Simulation summary

According to PBEsol, cubic titanium platinum silicide (TiPtSi) (F-43m) has an ε<sub>s</sub> of 23.0.